r²SCAN+rVV10 predicts that ordered Cs0.5Na0.5BaI3 (R3) has a mean Bader charge (Cs) of 0.83 e, a mean Bader charge (Na) of 0.88 e, a mean Bader charge (Ba) of 1.52 e and a mean Bader charge (I) of -0.79 e.
r2SCAN predicts that La2Zn2O5 (Pnma) has a mean Bader basin volume (La) of 18.6 Å³, a mean Bader basin volume (Zn) of 9.9 Å³ and a mean Bader basin volume (O) of 13.6 Å³.
r2SCAN predicts that HfGaSi (Cmcm) has a unscreened plasma energy of free electrons of 5.14 eV, a least unscreened plasma energy over polarisations of 4.21 eV, a lowest plasmon of 17.60 eV, a sunlight absorbed by an opaque piece of 45 %, a daylight through a 10 nm film of 22 % and a width of hyperbolic range of 0.00 eV.
r2SCAN predicts that HfNbMoAl (F-43m) has a shear modulus of 52.2 GPa, a Young's modulus of 142 GPa, a Poisson ratio of 0.36, a density of 9.30 g/cm³, a hydrostatic bulk modulus of 168 GPa and a universal anisotropy index of 0.58.